the (0001) Pt₂Bi₃Sb surface (R-3) (slab thickness = 7.9 Å) was studied in r2SCAN (remark: doubtful: it includes the strain energy of another functional's geometry), where its surface energy equals 0.63 J/m2.
Within PBE, the (110) Ga₂Al₂PN₃ surface (Fmm2) (slab thickness = 7.2 Å) is found to have a surface energy of 1.80 J/m2.
the (111) bcc Ta surface (slab thickness = 5.7 Å) was studied in spline MEAM (force field), where its surface energy equals 3.12 J/m2. Experimentally, Ta (bcc, Im-3m) has a mean surface energy of 2.9 J/m² (value for 0 K).
Within RPBE+D3, the (0001) alpha-Li₃Sb surface (slab thickness = 8.3 Å) is found to have a surface energy of 0.55 J/m2.
Within PET-OMat-S (machine-learned potential), the (10-10) InGaO₃ II surface (slab thickness = 5.8 Å) is found to have a surface energy of 0.76 J/m2.
the (111) W surface (slab thickness = 12.9 Å) was studied in PBE, where its surface energy equals 3.61 J/m2. Measurements on W (Im-3m) find a mean surface energy of 2.765 J/m².
Within WC, the (110) Fe₂PtNi₃ surface (P4/mmm) (slab thickness = 7.3 Å) (remark: doubtful: it includes the strain energy of another functional's geometry) is found to have a surface energy of 2.68 J/m2.
Within LDA, the (001) surface of rock-salt LiCl (Fm-3m) (7.6 Å film) is found to have a surface energy of 0.26 J/m2.
The (010) surface of SnGe2SeTe2 (Cm) (8.3 Å film) was studied in r2SCAN (remark: doubtful: it includes the strain energy of another functional's geometry), where its surface energy equals 0.19 J/m2.
the (110) Hf₃TiC₂N₂ surface (P4mm) (slab thickness = 11.4 Å) was studied in PBE, where its surface energy equals 1.43 J/m2.
the (10-10) InN surface (slab thickness = 15.3 Å) was studied in PBE (remark: doubtful: it includes the strain energy of another functional's geometry), where its surface energy equals 1.30 J/m2.
the (110) Cs₂SiF₆ surface (Fm-3m) (slab thickness = 6.3 Å) was studied in PBE, where its surface energy equals 0.18 J/m2.
Within PBE, the (111) Mo surface (slab thickness = 4.5 Å) (remark: doubtful: it includes the strain energy of another functional's geometry) is found to have a surface energy of 3.00 J/m2. Measurements on Mo (Im-3m) find a mean surface energy of 1.96 J/m² (at melting point).
Within vdW-DF-C09, the (100) surface of LaCoSi (P4/nmm) (8.1 Å film) (remark: doubtful: it includes the strain energy of another functional's geometry) is found to have a surface energy of 1.55 J/m2.
Within PBE, the (0001) omega-phase Ti surface (slab thickness = 6.5 Å) is found to have a surface energy of 1.90 J/m2. In the lab, Ti (P63/mmc) shows a mean surface energy of 1.7 J/m².
Within PBE, a (001)-oriented surface of rutile (TiO₂) (slab thickness = 5.9 Å) (remark: doubtful: it includes the strain energy of another functional's geometry) is found to have a surface energy of 0.85 J/m2. Experiment gives TiO2 (rutile, P42/mnm) a mean surface energy of 2.2 J/m² (surface enthalpy).
The (110) surface of NaTl (Pm-3m) (13.6 Å film) was studied in MACE-MPA-0 (machine-learned potential), where its surface energy equals 0.28 J/m2.
Within PBE, the (110) surface of ScAg2 (I4/mmm) (7.6 Å film) is found to have a surface energy of 1.07 J/m2.
The (11-20) surface of CaCd2P2 (P-3m1) (8.5 Å film) was studied in SevenNet-l3i5 (machine-learned potential), where its surface energy equals 0.61 J/m2.
Within MACE-MPA-0+D3(BJ) (machine-learned potential), the (11-20) HfSiC₂ surface (R3m) (slab thickness = 5.0 Å) is found to have a surface energy of 1.60 J/m2.
Within revPBE, the (010) Sn₃Ge₃SeS₂Te₃ surface (Cm) (slab thickness = 18.6 Å) (remark: doubtful: it includes the strain energy of another functional's geometry) is found to have a surface energy of 0.20 J/m2.
Within MACE-MPA-0 (machine-learned potential), the (110) CoCu₂ surface (Fm-3m) (slab thickness = 5.9 Å) is found to have a surface energy of 1.00 J/m2.
The (100) surface of Ni3Sn (Pmmn) (6.3 Å film) was studied in MACE-MPA-0 (machine-learned potential), where its surface energy equals 1.49 J/m2.
the (001) HfOS surface (P2₁3) (slab thickness = 8.4 Å) was studied in CHGNet 0.3.0 (machine-learned potential), where its surface energy equals 0.83 J/m2.
Within MACE-MPA-0 (machine-learned potential), the (11-20) GeSiCSn surface (R3m) (slab thickness = 7.5 Å) is found to have a surface energy of 0.94 J/m2.
Within MACE-MPA-0+D3(BJ) (machine-learned potential), the (100) HfGeO₄ surface (Cmmm) (slab thickness = 9.7 Å) is found to have a surface energy of 1.11 J/m2.
the (001) Pt surface (slab thickness = 13.9 Å) was studied in MEAM (force field), where its surface energy equals 2.27 J/m2. In the lab, Pt (Fm-3m) shows a mean surface energy of 2.28 J/m² (solid at melting point).
Within PET-MAD-S 1.6 (machine-learned potential), the (11-20) CuPt-ordered GaAs₀.₅Sb₀.₅ surface (slab thickness = 10.6 Å) is found to have a surface energy of 0.57 J/m2.
the (110) WAl₄ surface (I4/m) (slab thickness = 13.9 Å) was studied in BLYP (remark: doubtful: it includes the strain energy of another functional's geometry), where its surface energy equals 1.06 J/m2.
Within r2SCAN, the (11-20) Si₅CGe₄ surface (R3m) (slab thickness = 7.5 Å) (remark: doubtful: it includes the strain energy of another functional's geometry) is found to have a surface energy of 1.04 J/m2.
the (0001) Mn₃Pt surface (P6₃/mmc) (slab thickness = 8.0 Å) was studied in revPBE (remark: doubtful: it includes the strain energy of another functional's geometry), where its surface energy equals 2.54 J/m2.
Within PET-OMat-S (machine-learned potential), the (100) Th₂CoN₃ surface (Immm) (slab thickness = 5.3 Å) is found to have a surface energy of 1.92 J/m2.